With DD-RSH-CAM, we obtain for a Cu dopant on a Sn site in tetragonal SnO (remark: a further charge may be stable; this method missed its lab check) an only stable charge state of 0.00 e.